unsupported (111) nanosheet comprising 5 cationic layers of c-ZrO2 (Fm-3m), 2 H2O adsorbed on each surface per 45 Å² cell
functional: r2SCAN+rVV10
remark: not checked against measurements; the film left that phase as it relaxed, and what it became depends on the search; sensitive to the arrangement of H
mean bond length of oxygen with 3 cation neighbours on the face of lower vacuum level E_vac: 2.16 Å
average QTAIM atomic charge of O coordinated to 3 cations at the surface with the lower vacuum level: -1.33 e
mean bond length of oxygen with 4 cation neighbours on the face of lower vacuum level E_vac: 2.25 Å
average QTAIM atomic charge of O coordinated to 4 cations at the surface with the lower vacuum level: -1.34 e
average cation–OH bond length for OH coordinated to 1 cation on the lower-vacuum-level face: 2.05 Å
⟨q_Bader⟩ for OH coordinated by 1 cation on the lower-E_vac surface: -0.67 e

free-standing (101) slab of polar orthorhombic (Pca21) Hf0.5Zr0.5O2 with 8 cation layers, polarization along the c axis, alternating Hf/Zr layers, coverage of 4 H2O per 37 Å² on each surface
functional: r2SCAN+rVV10
remark: not checked against measurements; it may have no barrier to the lower form; only metastable
average bond length of 3-fold coordinated O at the positive polar surface: 2.09 Å
average Bader charge on O atoms bonded to 3 cations at the positively polarized surface: -1.32 e
mean bond distance to the cation for 1-coordinate OH on the positively polarised face: 2.09 Å
mean net charge from Bader analysis of OH with 1 cation neighbour on the polarisation's positive face: -0.69 e
average bond length of OH coordinated to 2 cations on the positively polarized surface: 2.16 Å
mean Bader charge of μ_2-OH on the face at the positive end of the polarization: -0.69 e

free-standing (101) slab of tetragonal (P42/nmc) HfO2 with 5 cation layers, indexed to lattice parameters 3.6, 3.6 and 5.2 Å, peroxo groups on both faces, from 1 added O per 45 Å² cell on each
functional: r2SCAN+rVV10
remark: not checked against measurements
mean d(M–O_3c) at the surface: 2.16 Å
average net atomic charge (Bader) of surface oxygen with 3 cation neighbors: -1.33 e
mean d(M–O_4c) at the surface: 2.19 Å
average net atomic charge (Bader) of surface oxygen with 4 cation neighbors: -1.33 e
mean bond length of peroxide O bound to 1 cation (at the surface): 2.04 Å
mean Bader charge of peroxide O bound to 1 cation (at the surface): -0.62 e